r2SCAN run on Nd2Te4O11 (C2/c) finished: hole mass (normal to the ab plane) = 1.1 m_e, hole mass (along b) = 3.0 m_e, hole mass (along a) = 5.0 m_e
r²SCAN+rVV10 run on LiBaLaTe3 (Cmcm) finished: hole mass (along b) = 0.77 m_e, hole mass (along a) = 1.1 m_e, hole mass (along c) = 1.2 m_e
r²SCAN+U run on Mn2O(PO4) (Pnma) finished: hole mass (along a) = 2.0 m_e, hole mass (along b) = 2.5 m_e
r2SCAN run on LiHgZn2F8 (Cmmm) finished: hole mass (along b) = 1.4 m_e, hole mass (along c) = 5.2 m_e, hole mass (along a) = 16 m_e
r²SCAN+U run on CaLaFeVO6 (Pc) finished: hole mass (along b) = 2.6 m_e, hole mass (along a) = 5.7 m_e
r²SCAN+rVV10 run on C3H3N3S3 (P-1) finished: hole mass (at 7° from c) = 1.4 m_e, hole mass (at 6° from the normal to the bc plane) = 3.0 m_e, hole mass (at 21° from the normal to the ac plane) = 7.6 m_e
r²SCAN+rVV10 run on CsK3Na2Sb2 (P3m1) finished: hole mass (in the ab plane) = 2.1 m_e, hole mass (along c) = 5.2 m_e
r2SCAN run on Y2BiNpO8 (Cmmm) finished: hole mass (along a) = 0.53 m_e, hole mass (along c) = 3.4 m_e, hole mass (along b) = 36 m_e
r²SCAN+rVV10 run on K3SbSeS3 (R3c) finished: hole mass (in the ab plane) = 2.9 m_e, hole mass (along c) = 1.1 m_e
r²SCAN+rVV10 run on Cs5InCl6 (C2/m) finished: hole mass (at 2° from [10−1]) = 4.0 m_e, hole mass (at 2° from [101]) = 18 m_e, hole mass (along b) = 38 m_e
r2SCAN run on MgMo2O7 (P2_1) finished: hole mass (along b) = 27 m_e, hole mass (normal to the bc plane) = 44 m_e
r²SCAN+rVV10 run on CsAuAl2Br8 (R-3) finished: hole mass (in the ab plane) = 3.4 m_e, hole mass (along c) = 18 m_e
r²SCAN+rVV10 run on Y2PoS2 (P-3m1) finished: hole mass (in the ab plane) = 0.64 m_e, hole mass (along c) = 1.6 m_e
r2SCAN run on Ba3Ho4O9 (R32) finished: hole mass (in the ab plane) = 5.0 m_e, hole mass (along c) = 1.9 m_e
r²SCAN+U run on Ag4MgMo2Te8O24 (P1) finished: hole mass (at 20° from [1−10]) = 11 m_e, hole mass (at 12° from [110]) = 21 m_e
r²SCAN+rVV10 run on K3NpCl7 (Cm) finished: hole mass (at 18° from the normal to the ab plane) = 49 m_e
r2SCAN run on Y3Si2O6Cl5 (C2/m) finished: hole mass (along b) = 3.0 m_e, hole mass (at 9° from c) = 5.3 m_e, hole mass (at 9° from the normal to the bc plane) = 15 m_e
r2SCAN run on NaAgZrS3 (P2_1/m) finished: hole mass (along b) = 0.67 m_e, hole mass (along [101]) = 2.2 m_e
r²SCAN+rVV10 run on C11H11ClN2O3 (P-1) finished: hole mass (at 9° from b) = 12 m_e, hole mass (at 20° from [10−1]) = 18 m_e, hole mass (at 16° from [1−11]) = 32 m_e
r²SCAN+rVV10 run on RbTaS3 (P2_1/m) finished: hole mass (along b) = 0.48 m_e, hole mass (at 2° from a) = 1.2 m_e, hole mass (at 2° from the normal to the ab plane) = 3.2 m_e
r2SCAN run on Ho2CuB8O16 (Pbam) finished: hole mass (along b) = 4.6 m_e, hole mass (along a) = 13 m_e
r²SCAN+rVV10 run on YAgTe2 (P21/c) finished: hole mass (at 12° from the normal to the ab plane) = 0.18 m_e, hole mass (along b) = 0.68 m_e, hole mass (at 12° from a) = 0.79 m_e
r²SCAN+rVV10 run on C28H37N3O9 (P1) finished: hole mass (along a) = 18 m_e
r²SCAN+U+rVV10 run on Cs3Fe2Br9 (P63/mmc) finished: hole mass (in the ab plane) = 1.7 m_e, hole mass (along c) = 19 m_e
r²SCAN+U run on Li2Mn(HPO4)(PO4) (P2_1) finished: hole mass (at 5° from the normal to the ab plane) = 3.3 m_e, hole mass (along b) = 5.6 m_e, hole mass (at 5° from a) = 9.7 m_e
r²SCAN+U+rVV10 run on MnIn2SnCl6 (R-3) finished: hole mass (in the ab plane) = 1.3 m_e, hole mass (along c) = 1.9 m_e
r2SCAN run on NaBiSi2O6 (C2/c) finished: hole mass (along c) = 2.6 m_e, hole mass (normal to the bc plane) = 6.0 m_e, hole mass (along b) = 8.2 m_e
r²SCAN+rVV10 run on gamma-(NH4)2SiF6 finished: hole mass (in the ab plane) = 28 m_e, hole mass (along c) = 22 m_e
r2SCAN run on Ba2CaWN4 (Pbca) finished: hole mass (along a) = 4.0 m_e, hole mass (along b) = 6.7 m_e, hole mass (along c) = 7.1 m_e
r2SCAN run on Ca3Ga2Sn2SiO12 (I4_1/acd) finished: hole mass (in the ab plane) = 4.9 m_e, hole mass (along c) = 2.0 m_e
r²SCAN+rVV10 run on CsRbVSe3 (C2/m) finished: hole mass (along b) = 2.4 m_e, hole mass (along c) = 33 m_e
r²SCAN+U run on CaCoP4O12 (C2/c) finished: hole mass (at 2° from c) = 38 m_e, hole mass (along b) = 39 m_e